Calculated properties

Crystal  Functional  Remark  Common logarithm of the high-pressure limiting rate coefficient in cm³ molecule⁻¹ s⁻¹ at 100 °C  Common logarithm of the high-pressure limiting rate coefficient in cm³ molecule⁻¹ s⁻¹ at 200 °C  Common logarithm of the high-pressure limiting rate coefficient in cm³ molecule⁻¹ s⁻¹ at 300 °C  Common logarithm of the high-pressure limiting rate coefficient in cm³ molecule⁻¹ s⁻¹ at 400 °C
the gas-phase oxidative addition Co(CO)2(NO) + H2O → CoH(OH)(CO)2(NO)  transition-state theory with Eckart tunneling on PW6B95-D3(BJ)//ωB97X-D3(BJ)  the same calculation in ωB97M-V missed its lab check on rates; spin-contaminated; may be far slower at low pressure  -34.3  -29.8  -26.9  -24.8